Simulation summary

Q: What does rev-vdW-DF2 give for Cr₃CoS₄Br₄ in Amm2?
A: The atomic volume is 21.4 Å³/atom.